Simulation summary

Sr2Sc2CAs2 (P-6m2, #187), strontium-site silver (Ag_{Sr}), 1 in 8 / r²SCAN+rVV10 / density of states within about 0.4 eV of the Fermi level: 0.271 states/eV per atom
ordered SnSi1.5Ge0.5C2 (P3m1, #156), carbon-site nitrogen (N_{C}) (next to 3 Si and 1 Sn), 1 in 16 / PBE / density of states within about 0.4 eV of the Fermi level: 0.128 states/eV per atom
VSe2, 2D sheet, under +1.5% of biaxial strain in its plane / RPBE (remark: not the ground state) / density of states within about 0.4 eV of the Fermi level: 0.576 states/eV per atom / spin polarisation near the Fermi level: 3.29 % / largest spin moment on one atom: 0.680 μB
Hg2AsI (R3m, #160) / PBEsol / density of states within about 0.4 eV of the Fermi level: 0.111 states/eV per atom
2H-NbSe2 (P63/mmc), neutral O interstitial, 24-atom cell / GFN1-xTB (tight binding) (remark: doubtful: it relaxed to a cell whose proportions differ from the given one's by over 8%) / density of states within about 0.4 eV of the Fermi level: 0.773 states/eV per atom
Ti2CN (Pmmn, #59), titanium-site lead (Pb_{Ti}) (next to 2 C and 4 N), 6.25% Pb / AM05 / density of states within about 0.4 eV of the Fermi level: 0.314 states/eV per atom
Ag (C2/m), neutral Ag vacancy (site 1 of 2), 27-atom cell / r2SCAN / density of states within about 0.4 eV of the Fermi level: 0.249 states/eV per atom
ordered PtTe1.75S0.25 (P3, #143), tellurium-site bismuth (Bi_{Te}) (site 2 of 3), 1 in 21 / r2SCAN / density of states within about 0.4 eV of the Fermi level: 0.329 states/eV per atom
SnSi2Ge3 (P3m1, #156) / PBEsol / density of states within about 0.4 eV of the Fermi level: 0.063 states/eV per atom
γ-brass Au5Cd8, neutral cadmium monovacancy (V_{Cd}) (11-fold site), 26-atom cell / r²SCAN+D3(BJ) (remark: doubtful) / density of states within about 0.4 eV of the Fermi level: 0.289 states/eV per atom
ThTiB4 (Cmmm), neutral Ti vacancy, 24-atom cell / r²SCAN+SOC / density of states within about 0.4 eV of the Fermi level: 0.316 states/eV per atom
FeNiO2 (P4/mmm, #123) / revPBE (remark: doubtful) / density of states within about 0.4 eV of the Fermi level: 1.057 states/eV per atom / spin polarisation near the Fermi level: -40.29 %
NaZn13 (Fm-3c) / PBE+D3 / density of states within about 0.4 eV of the Fermi level: 0.156 states/eV per atom
NiCu2 (Immm, #71), neutral nickel monovacancy (V_{Ni}), 27-atom cell / r2SCAN (remark: doubtful) / density of states within about 0.4 eV of the Fermi level: 0.705 states/eV per atom
SrPd2As2 (P4/mmm, #123), palladium-site indium (In_{Pd}), 25% In / AM05+SOC / density of states within about 0.4 eV of the Fermi level: 0.377 states/eV per atom
ordered HfS1.5Se0.5 (P3m1, #156) / PBE+D3(BJ) (remark: doubtful) / density of states within about 0.4 eV of the Fermi level: 0.195 states/eV per atom
ordered TaSe1.5S0.5 (P3m1, #156) / LDA / density of states within about 0.4 eV of the Fermi level: 0.476 states/eV per atom
WSiC2 (P6_3mc, #186) / LDA / density of states within about 0.4 eV of the Fermi level: 0.384 states/eV per atom / shear modulus (Hill average): 118.3 GPa / Young's modulus (Hill average): 305.5 GPa / elastic constant C11: 425.8 GPa / elastic constant C12: 160.4 GPa / elastic constant C13: 129.0 GPa
CaPd2Ge2 (I4/mmm, #139), calcium-site strontium (Sr_{Ca}), 1 in 5 / WC / density of states within about 0.4 eV of the Fermi level: 0.519 states/eV per atom
Li2AuP (P63/mmc) / PW91 / density of states within about 0.4 eV of the Fermi level: 0.081 states/eV per atom
Pd, substitutional gold (Au_{Pd}), 1 in 27 / PBEsol (remark: doubtful) / density of states within about 0.4 eV of the Fermi level: 1.525 states/eV per atom
ordered Sn0.125Ge0.625Si0.25 (P3m1, #156), tin-site bismuth (Bi_{Sn}), 1 in 4 / SCAN (remark: doubtful) / density of states within about 0.4 eV of the Fermi level: 0.121 states/eV per atom
TaMoN2 (P-3m1, #164), nitrogen-site sulfur (S_{N}), 1 in 18 / LDA / density of states within about 0.4 eV of the Fermi level: 0.394 states/eV per atom
CoP3 (Im-3, #204) / LDA (remark: doubtful) / density of states within about 0.4 eV of the Fermi level: 0.059 states/eV per atom